* pyrochlore Bi2Ir2O7(100) grown on eulytine-type Bi4Ge3O12(100): r2SCAN+rVV10 closest atomic contact across the interface 1.73 Å, dipole-induced potential shift at the interface -0.09 eV
* orthorhombic Ca2Si(001) grown on tetragonal Nd2O2Te(101): r2SCAN+rVV10 work of separation W_sep 0.90 J m-2, closest atomic contact across the interface 2.28 Å, dipole-induced potential shift at the interface 1.64 eV
* CaGe on 6H-SiC(0001): r²SCAN areal energy density of the interface 1.95 J m-2
* P63/mmc InGaO3(10-10) on P3121 BiPO4(0001): r2SCAN+rVV10 work of separation W_sep 0.97 J m-2, closest atomic contact across the interface 1.84 Å, dipole-induced potential shift at the interface -1.43 eV